{"formula": "Ti4SnC2Se", "sg": "P-6m2, No. 187", "xc": "HSE06", "volume [Å³ per atom]": 13.9}
{"formula": "SrCa3Ag", "sg": "Pm-3m, No. 221", "xc": "LDA+SOC", "remark": "doubtful", "DOS near EF (about ±0.2 eV) [states/eV per atom]": 1.207}
{"formula": "VAs4", "sg": "C2/c, No. 15", "xc": "PBEsol", "average As-site bond length (4 nearest neighbors) [Å]": 2.469}
{"formula": "SnGe7Si4", "sg": "P3m1, No. 156", "xc": "r2SCAN", "frequency of the lowest Γ-point optical mode (negative values denote imaginary frequencies) [cm-1]": 42.93}
{"formula": "HfPtZn2", "sg": "Fm-3m, No. 225", "xc": "HISS", "calculated bandgap energy [eV]": 0.00}
{"formula": "ordered Hf0.5Ti0.5S2", "sg": "Imma, No. 74", "xc": "PET-OMAD-S (machine-learned potential)", "ΔEf [eV/atom]": -1.46}
{"formula": "Y2Ir2Cu", "sg": "Immm, No. 71", "xc": "PBEsol", "longitudinal wave velocity of the polycrystalline aggregate [km s⁻¹]": 4.211, "aggregate shear-wave velocity VS [km s⁻¹]": 1.978, "ΘD (elastic) [K]": 248.2}
{"formula": "Sc2VMoGa2", "sg": "P-4m2", "xc": "r2SCAN", "remark": "doubtful", "highest spin moment of any atom [μ_B]": 0.243}